Task: estimate the transition-state theory on optB88-vdW//r2SCAN+rVV10 result for the reaction C6H17N2Si* + NH3 → SiMe2(NMe2)2 + NH2* at a full inhibitor layer of bis(dimethylamino)dimethylsilane (bound by SiMe2(NMe2)2 → SiC6H17N2* + ½ H2; 1.9 per nm²) on clean Ru(0001) (in-plane cell area 1.57 nm², pressure of the gas 10 Pa) (remark: r2SCAN+rVV10 missed its lab check on layers' densities and losses; the reference surface relaxed to a lower form).
Answer: Arrhenius activation energy for reaction from the adsorbed state (250 °C) 0.97 eV, log10 of the rate constant from the adsorbed state in s⁻¹ at 250 °C 3.7, log10 k_r (reverse reaction, k_r in s⁻¹) at 250 °C 3.9, E_a for desorption of the gaseous product (Arrhenius, 250 °C) 0.99 eV, log10 of the desorption rate constant of the gaseous product in s⁻¹ at 250 °C 11.7 and log10 of the fraction of impinging molecules that react at 250 °C -9.4

Task: estimate the r2SCAN meta-GGA result for tetragonal P42/nmc HfO2 with Si substituting 12.5% of the cations (fully relaxed, single Hf28Si4O64 SQS) (remark: not checked against measurements; the tetragonal cell is distorted, and is tetragonal only on average; the cell is held, and may deform if free).
Answer: average high-frequency dielectric constant ε_∞ 4.49

Task: estimate the B2GP-PLYP-D3(BJ)//ωB97X-D3(BJ) result for the gas-phase dissociative electron attachment e⁻ + NbO(OMe)2 → Nb(OMe)2⁻ + O (remark: not checked against measurements; spin-contaminated).
Answer: 0 K thermochemical threshold energy 6.95 eV

Task: estimate the HSE06 on r2SCAN geometries result for an O atom (bonded to 1 In, 2 Ga and 1 Zn; 3.07 Å from the defect) at interstitial H (charge -1; as H on metal; nearest metals In at 1.9 Å, In at 2.2 Å, Ga at 2.6 Å, Ga at 2.6 Å and Zn at 2.8 Å) in a-InGaZnO4 (remark: such values missed their lab check; a learned potential made the glass; usually not the lowest form at this charge).
Answer: ¹⁷O QCC (C_Q) -3.49 MHz

Task: estimate the rev-vdW-DF2 result for SiH2OCH(CH2N(CH3)2)(CH3) adsorbed on Cu(111).
Answer: net atoms-in-molecules (AIM) charge of the adsorbate 0.00 e, ΔΦ upon adsorption (1 adsorbate per 0.9 nm²) -1.07 eV and maximum harmonic vibrational wavenumber of the adsorbate 3065 cm⁻¹

Q: What does r2SCAN+rVV10//rev-vdW-DF2 give for AlF2(ads) → AlF(ads) + F(ads) on Al-terminated Al3Ti(110) (remark: the same calculation in rev-vdW-DF2 missed its lab check)?
A: The E_a from the adsorbed reactant is 0.69 eV.

Q: What does RPBE give for cubic LiPd2Sn (Fm-3m) (remark: not checked against measurements; the lattice has imaginary phonons at 295 K in one or more functionals)?
A: The squared Drude plasma energy is 50.5 eV².

Q: What does RPBE ΔSCF on r2SCAN+rVV10 geometries give for a C atom (in C2H6NSn; bonded to 3 H and N, and to Ti of the surface) of reacted Sn(NMe2)4 (split into C2H6NSn (on Si and Ti), 2 × C2H6N (on Ti) and C2H6N (on Si)) on clean C54-TiSi2(001) slab (adsorbed at an areal density of 0.64/nm²) (remark: its lab check passed, but had no case like this; the thin slab distorts; the surface is metastable, as it has a lower form; other products may be lower)?
A: The C 1s binding energy (referenced to the Fermi level, calibrated to one measured line) is 285.72 eV.

Q: What does RPBE + transition-state theory with a kT/h prefactor give for the •Ga≡As3 defect near the HfO2/GaAs(110) interface (1.0 Å into the GaAs from interface 2, the lower (110) face of GaAs against HfO2, total charge 0, reaction: Ga• + H2 → Ga-H + H) (remark: one path at one site in one model; the released atom ends up bonded, not free; not checked against measurements)?
A: The log10 of the ZPE-corrected forward rate constant in s⁻¹ at 125 °C is 7.9, the log10 of the ZPE-corrected forward rate constant in s⁻¹ at 400 °C is 10.2, the log10 of the ZPE-corrected reverse rate constant in s⁻¹ at 125 °C is 10.8 and the log10 of the ZPE-corrected reverse rate constant in s⁻¹ at 400 °C is 11.9.

Task: estimate the r2SCAN meta-GGA result for cubic gold (Fm-3m).
Answer: cell parameter a 4.127 Å
Experimentally, it has a = 4.08 Å (fcc).

Q: What does scalar-relativistic MP2 give for an isolated neutral Mg–Hf atom pair (pair energy minus the sum of the isolated-atom energies, lowest state found) (remark: not checked against measurements)?
A: The interaction energy ΔE_int at 0.6 Å is 677.5 eV, the interaction energy ΔE_int at 0.7 Å is 390.3 eV and the interaction energy ΔE_int at 0.8 Å is 241.0 eV.

Task: estimate the HSE06-D3(BJ)//r2SCAN+rVV10 result for an inhibitor layer of aniline (bound by aniline + OH* → C6H6N* + H2O) on Cu2O(100) slab with 5.6 bridge-bonded OH per nm² (native Cu oxide model) (A = 1.43 nm² per cell) (remark: r2SCAN+rVV10 missed its lab check on layers' densities and losses).
Answer: ΔE per molecule added, θ = 0 → 0.7 nm⁻² -0.48 eV, ΔE per molecule added, θ = 0.7 → 1.4 nm⁻² -0.58 eV, ΔE per molecule added, θ = 1.4 → 2.1 nm⁻² -0.64 eV, ΔE per molecule added, θ = 2.1 → 2.8 nm⁻² -0.75 eV, ΔE per molecule added, θ = 2.8 → 3.5 nm⁻² -0.50 eV and ΔE per molecule added, θ = 3.5 → 4.2 nm⁻² -0.71 eV